How well do first-principles methods describe Zn4ScAlO7 (P63/mmc)?

Lattice constant c: expt.: 32.55 Å ((1,4)-type) | calculated: r2SCAN 32.73 Å
Lattice constant a: expt.: 3.243 Å ((1,4)-type) | calculated: r2SCAN 3.224 Å